First-principles data

Cd2Zn2Se3Te [Pm] (+2.25% shear strain between [001] and [010]) was studied in Stillinger-Weber (force field), where its strain energy Es equals 1.333 meV/atom and its shear stress τ equals 0.705 GPa.
Within optB88-vdW, Pd2In3 [P-3m1] (+1.2% uniaxial strain along [0001]) (remark: doubtful) is found to have a strain energy Es of 0.924 meV/atom.
Cd3Zn2Se3STe [Cm] (+2% uniaxial strain along [010]) was studied in r2SCAN, where its strain energy Es equals 1.758 meV/atom and its axial stress under uniaxial loading (tensile positive) equals 1.053 GPa.
Within SevenNet-0 (machine-learned potential), AgCuF6 [R-3] (-1.2% biaxial strain in the (11-20) plane) is found to have a strain energy Es of 0.689 meV/atom and a half-trace of the in-plane stress tensor (compression negative) of -0.601 GPa.